Calculated properties

We ran r2SCAN+rVV10 on Mn2Bi2Te5 (space group #164) and found that its heat of formation is -0.37 eV atom⁻¹. When Sn2SrP2 (space group #166) is calculated with r2SCAN meta-GGA, the net magnetization is 0.00 μB per atom. When LaSbTe (space group P4/nmm) is calculated with r2SCAN meta-GGA, the atomic volume is 31.6 A^3/atom. When umangite (Cu3Se2) (wavelength: 633, thickness: 200) is calculated with r2SCAN meta-GGA, the minimum plasma energy over polarizations is 2.13 eV, the intermediate-to-maximum principal plasma frequency ratio is 1, the R(633 nm) is 18 %, the quasi-static Q_LSPR (−ε_1/ε_2) at 633 nm is 0.00, the lightness index L* is 51 and the red–green coordinate a* is 2. When CoYBN (space group #129) is calculated with anisotropic Eliashberg theory in PBEsol, the T_c (aniso. Eliashberg) is 0.0 K. When KNaPdTe2 (space group Cmc21) (gap: own, wavelength: 2000, thickness: 500) is calculated with r2SCAN with independent particles and r2SCAN's gap, at 2000 nm, the 2000 nm refractive index is 3.02 and the optical anisotropy Δn (2000 nm) is 1.105. We ran DFT-LDA on CrHo2O6 (space group #15) (compare: mixture) (remark: 4f levels left out) and found that its volume in the local-density approximation is 11.39 A^3/atom and its LDA-calculated formation enthalpy ΔH_f at 0 K is -3.150 eV atom⁻¹. When In3SbTe2 (space group #139) is calculated with r2SCAN+rVV10, the net magnetization is 0.00 μB per atom. We ran r2SCAN meta-GGA on AgAsS (space group #62) and found that its calculated band gap E_g is 0.11 eV. We ran linear response in PBEsol on SnLa3 (space group #221) and found that its dimensionless e-ph coupling constant is 1.23. When Rh2TaB2 (space group #144) is calculated with r2SCAN meta-GGA, the root-mean-square band velocity at E_F is 1.76 10⁵ m/s. When NaLa3I4 (space group P-3m1) is calculated with r2SCAN meta-GGA, the mass density is 5.92 g/cm^3, the formation energy with respect to competing phases is 41 meV/atom, the cohesive energy E_c is 3.51 eV atom⁻¹ and the DOS(E_F) is 0.34 per eV per atom. When ordered MoSe1.5S0.5 (space group #156) is calculated with r2SCAN+rVV10, the static k value is 13.0. When YSbP4 (space group #11) is calculated with r2SCAN meta-GGA, the heat of formation is -0.54 eV atom⁻¹. When TaTlCl6 (space group #15) is calculated with r2SCAN+rVV10, the static k value is 17.2. We ran r2SCAN meta-GGA on BeV2C2 (space group #164) and found that its net magnetization is 0.00 μB per atom. We ran r2SCAN+rVV10 on KSbP2S6 (space group #4) and found that its hydrostatic piezoelectric charge coefficient is 10.8 pC/N, its algebraically smallest principal piezoelectric strain constant under a polar-axis field is -21.7 pC/N, its maximum shear piezoelectric coefficient is 44.4 pC/N and its k²_max (thickness-shear mode) is 6.1 %. When SrSb2O8C2 (space group #37) is calculated with r2SCAN meta-GGA, the heat of formation is -1.80 eV atom⁻¹. We ran r2SCAN meta-GGA on CaMg5B4 (space group P-6m2) and found that its net magnetization is 0.00 μB per atom. When Pt3RuCsP2 (space group #129) is calculated with r2SCAN, from the Fermi surface, the average plasma frequency is 3.11 eV. When Au2Sc (space group #139) is calculated with GGA-PBE, the net magnetization is 0.00 μB per atom. We ran r2SCAN+rVV10 on CrGaCu2O4 (space group #164) and found that its mass density is 6.04 g/cm^3, its formation energy with respect to competing phases is -1 meV/atom and its cohesive energy E_c is 4.98 eV atom⁻¹. When CsWO6As (space group #70) is calculated with PBE0, the calculated band gap E_g is 5.60 eV. When CsSb3Te2 (space group #8) is calculated with r2SCAN meta-GGA, the atomic volume is 37.8 A^3/atom. When H2O (space group #109) is calculated with a switching path (energies and Berry phases in r2SCAN+rVV10), the intrinsic coercive electric field E_c is 59.4 MV/cm. We ran r2SCAN+D4 on NbS2Cl2 (space group #2) and found that its calculated minimum direct band gap is 1.82 eV. When Ga3Zr5H (space group #193) is calculated with a learned potential, quasi-harmonic to first order, on a structure that the potential relaxed and DFT didn't, the axial thermal expansivity (1/c)(dc/dT) at 300 K from an ML potential is 14.3 10⁻⁶/K. We ran r2SCAN meta-GGA on As8O11 (space group P1) and found that its mass density is 3.93 g/cm^3 and its cohesive energy E_c is 4.03 eV atom⁻¹. We ran r2SCAN, for one domain at 0 K on Rb3Nb3O12B2 (space group #157) and found that its absolute c-axis piezoelectric strain coefficient d_33 is 35.9 pC/N. When BeLuF5 (space group #62) is calculated with r2SCAN meta-GGA, the calculated band gap E_g is 7.93 eV. When ReAlBi2O8 (space group #6) is calculated with HSE06 hybrid DFT, the calculated band gap E_g is 4.52 eV. When Bi2Au3Na2Rb (space group #164) is calculated with r2SCAN+rVV10, the atomic volume is 32.7 A^3/atom.